| Formula | Symmetry | Functional | Result |
|---|---|---|---|
| PtIrW2 | #65 | DFT (r2SCAN) | density 20.81 g/cm³; mean distance to the nearest neighbour 2.734 Å; lattice constant a 5.468 Å; lattice constant b 8.056 Å; lattice constant c 2.735 Å; mean distance from the Pt site to its 12 nearest neighbours 2.773 Å |
| HgPb3Se3Te | #160 | hybrid DFT (HSE06) | density 8.510 g/cm³; mean distance to the nearest neighbour 3.031 Å; lattice constant a 4.358 Å; lattice constant c 42.24 Å; mean distance from the Hg site to its 6 nearest neighbours 2.932 Å |